DFT results

Fe2NiAl4 (space group I4/mmm) was studied in r2SCAN, where its small-sphere absorption in water over the 400–700 nm range equals 18 μm²/μm³ and its small-sphere absorption in water over the 700–1350 nm range equals 3.4 μm²/μm³.
Within r2SCAN+rVV10, La2YSe3 (space group P-3m1) is found to have a small-sphere absorption in water over the 400–700 nm range of 42 μm²/μm³ and a small-sphere absorption in water over the 700–1350 nm range of 13 μm²/μm³.
SrPd2Al2 (space group I4/mmm) was studied in r2SCAN, where its small-sphere absorption in water over the 400–700 nm range equals 37 μm²/μm³ and its small-sphere absorption in water over the 700–1350 nm range equals 2.4 μm²/μm³.
Y2Pd3PtSi4 (space group P-4m2) was studied in r2SCAN, where its small-sphere absorption in water over the 400–700 nm range equals 22 μm²/μm³ and its small-sphere absorption in water over the 700–1350 nm range equals 7.3 μm²/μm³.
SrIrN (space group P4_2/mmc) was studied in r2SCAN, where its small-sphere absorption in water over the 400–700 nm range equals 26 μm²/μm³ and its small-sphere absorption in water over the 700–1350 nm range equals 5.5 μm²/μm³.
Within r2SCAN, Y4PtS3 (space group Cmmm) is found to have a small-sphere absorption in water over the 400–700 nm range of 25 μm²/μm³ and a small-sphere absorption in water over the 700–1350 nm range of 13 μm²/μm³.
Within r2SCAN, Ca3Ga2Ge2 (space group C2/m) is found to have a small-sphere absorption in water over the 400–700 nm range of 14 μm²/μm³ and a small-sphere absorption in water over the 700–1350 nm range of 6.2 μm²/μm³.
LaYRuPd (space group F-43m) was studied in r2SCAN, where its small-sphere absorption in water over the 400–700 nm range equals 17 μm²/μm³ and its small-sphere absorption in water over the 700–1350 nm range equals 5.1 μm²/μm³.
Within r2SCAN, Hf2Pt9In (space group P4/mmm) is found to have a small-sphere absorption in water over the 400–700 nm range of 8.4 μm²/μm³ and a small-sphere absorption in water over the 700–1350 nm range of 2.5 μm²/μm³.
IrPd2In4 (space group I4/mmm) was studied in r2SCAN, where its small-sphere absorption in water over the 400–700 nm range equals 20 μm²/μm³ and its small-sphere absorption in water over the 700–1350 nm range equals 9.1 μm²/μm³.
Within r2SCAN, Tm2Ni3B6 (space group Cmmm) is found to have a small-sphere absorption in water over the 400–700 nm range of 18 μm²/μm³ and a small-sphere absorption in water over the 700–1350 nm range of 4.5 μm²/μm³.
Within r2SCAN, MgTiRhIr (space group F-43m) is found to have a small-sphere absorption in water over the 400–700 nm range of 12 μm²/μm³ and a small-sphere absorption in water over the 700–1350 nm range of 4.4 μm²/μm³.